First-principles data

Task: estimate the transition-state theory on optB88-vdW//r2SCAN+rVV10 result for the reaction O-H* + SiMe2(tBu)(NMe2) → O-SiMe2(tBu)* + HNMe2 (SiMe2(tBu)(NMe2) = (tert-butyl)(dimethylamino)dimethylsilane) on amorphous SiO2 surface bearing 4.1 OH groups per nm² (1.45 nm² cell, gas at 10 Pa) (remark: r2SCAN+rVV10 missed its lab check on sticking probabilities; a lower path may exist; one patch of a glass that a learned potential made; the slab has a lower form).
Answer: Arrhenius activation energy of the reaction from the adsorbed state (250 °C) 0.79 eV, log10 of the rate constant of the reaction from the adsorbed state in s⁻¹ (250 °C) 4.4, log10 of the reverse rate constant in s⁻¹ (250 °C) -1.3 and log10 of the reaction probability per collision (250 °C) -3.5

Q: What does transition-state theory on r2SCAN+rVV10 give for the reaction Mo(PhEt)2 → Mo(PhEt)* + PhEt (Mo(PhEt)2 = bis(ethylbenzene)molybdenum) at a full inhibitor layer of butanal (bound by butanal → C4H8O*; 0.9 per nm²) on amorphous Si3N4 with 4.3 NH2 and 4.3 NH per nm² (1.16 nm² cell, gas at 10 Pa) (remark: not checked against measurements; crowded by its periodic images; from a constrained structure, not a true saddle; its edge-sharing tetrahedra may be unusually reactive; one patch of a glass that a learned potential made; the slab has a lower form; with estimated vibrations)?
A: The Arrhenius activation energy of the reaction from the adsorbed state (250 °C) is 1.53 eV, the log10 of the prefactor of the reaction from the adsorbed state in s⁻¹ (250 °C) is 11.1 and the log10 of the rate constant of the reaction from the adsorbed state in s⁻¹ (250 °C) is -3.6.